compound	space group	theory	result
AlGa2Ni3	No. 63	r²SCAN	density 8.00 g/cm³; energy above competing phases 24 meV/atom; cohesive energy 4.34 eV/atom; states at Fermi level 0.40 per eV per atom
Os2W	No. 11	r²SCAN	density 21.33 g/cm³; cohesive energy 8.07 eV/atom; states at Fermi level 0.67 per eV per atom
ordered LaOI0.5Cl0.5	No. 99	r²SCAN	density 5.62 g/cm³; energy above competing phases 23 meV/atom; cohesive energy 5.95 eV/atom
AgRhO2	P63/mmc	r²SCAN+rVV10	density 8.00 g/cm³; energy above competing phases 10 meV/atom; cohesive energy 4.41 eV/atom